Computed values

SCAN run on GeSb2Te4, sheet (remark: doubtful) finished: E_vac − E_CBM = 4.24 eV
PET-OMAD-S (machine-learned potential) run on AlB2-type MgB2, under uniaxial strain of +1.5% in the [1-100] direction finished: strain energy = 3.018 meV atom⁻¹, uniaxial stress (tension positive) = 6.674 GPa
PBE+D3(BJ) run on MoSeS in No. 164, +2.4% isotropic strain within the (0001) plane finished: strain energy = 15.30 meV atom⁻¹, average in-plane stress (σ_xx + σ_yy)/2 (tensile > 0) = 5.491 GPa
r2SCAN run on InAl2GaO6 in R3, +3% biaxial strain in the (0001) plane (remark: without LO-TO splitting) finished: highest Γ-point phonon frequency = 671 cm^-1
PBE run on W2NaS4 in No. 10 finished: avg. NN distance at the W site (6 neighbors) = 2.449 Å
SevenNet-l3i5+D3(BJ) (machine-learned potential) run on Zr6TiGeO16 in C2 finished: volume per atom = 11.2 A^3/atom
r2SCAN+SOC run on TiSTe, sheet, +1% uniaxial strain along a shortest lattice vector (remark: doubtful) finished: workfunction = 5.04 eV
PBEsol run on Be3ZnO4 in I-42m, +1.5% biaxial strain in the (001) plane, other dimensions held (remark: without LO-TO splitting) finished: highest Γ-point phonon frequency = 757 cm^-1
PBE run on Zr3AlC2 MAX phase in P63/mmc finished: ΔH_f = -0.81 eV per atom
r2SCAN run on B1 SiC (remark: doubtful: it includes the strain energy of another functional's geometry) finished: ΔH_f = 0.48 eV per atom; vs measured: SiC (phase not stated): formation enthalpy = -65.3 kJ/mol (298 K)
PBEsol run on SnCu3CdSiO8 in No. 160, -3% isotropic strain within the (0001) plane (remark: doubtful: the gap is so narrow that the bands may be inverted) finished: electron effective mass = 1.84 m_e
HSE03 run on TiZrSn2O6 in No. 25, under uniaxial strain of +3% in the [001] direction, other dimensions fixed finished: theoretical minimum vertical band gap = 2.720 eV